{"compound": "BaTiN₂", "space_group": "No. 64", "method": "r²SCAN", "magnetic moment per atom [μ_B/atom]": 0.00}
{"compound": "CaMg₃AlO₄N", "space_group": "No. 160", "method": "r²SCAN", "magnetic moment per atom [μ_B/atom]": 0.00}
{"compound": "Na₃Au", "space_group": "No. 63", "method": "r2SCAN+rVV10", "magnetic moment per atom [μ_B/atom]": 0.00}
{"compound": "KTi3Si3As3", "space_group": "Fmmm", "method": "r²SCAN", "magnetic moment per atom [μ_B/atom]": 0.00}